compound  case  method  remark  log10 of the uptake rate ratio of Ru(0001) to SiOCH at 150 °C  log10 of the uptake rate ratio of Ru(0001) to SiOCH at 250 °C  log10 of the uptake rate ratio of Ru(0001) to SiOCH at 350 °C
bare Ru(0001) versus methylated amorphous SiO2 (a model of SiOCH), with 2.8 Si-CH3 and 1.4 OH per nm²  initial uptake of RuO4 after the inhibitor benzotriazole (100 Pa; a layer with a one-molecule gap in each cell wherever it stays), precursor at 10 Pa  transition-state theory on r2SCAN+rVV10 (no better than guessing on published processes)  this method missed its lab check on sticking probabilities; first steps on ideal surfaces, not a film's selectivity; one patch of a glass that a learned potential made; the slab may have a lower form; this approach missed its lab check on selectivity; uptake on Ru(0001) may be too high; uptake on SiOCH may be too low  13.2  11.5  10.2